Calculated properties

diffusion of the pair of substitutional As and a vacancy on Si sites along the coincidence interface of tetragonal MoSi2(110) with Si-terminated 3C-SiC(111), 4:9 supercell match, relative rotation 0.1°, with the strain (-2% and -2.3%) applied to SiC by GGA-PBEsol (remark: the same calculation in r2SCAN missed its lab check; an idealized interface) -> segregation energy from the same defect in bulk MoSi2 (negative if bound) -0.81 eV
diffusion of the interstitial O along the coincidence interface of tetragonal MoSi2(110) with Ru(0001), domain matching at 7:19 surface unit cells, 4.2° twist, Ru carrying strains of 1.6% and 1.3% by r²SCAN (remark: this method missed its lab check; an idealized interface) -> segregation energy from the same defect in bulk MoSi2 (negative if bound) -1.77 eV
diffusion of the Si self-interstitial along the coincidence interface of tetragonal MoSi2(110) with N-terminated TiN(111), matched at 4:9 surface cells, rotated by 0.1°, TiN strained by 0.9% and 0.6% by GGA-PBEsol (remark: the same calculation in r2SCAN missed its lab check; an idealized interface) -> segregation energy from the same defect in bulk MoSi2 (negative if bound) -5.35 eV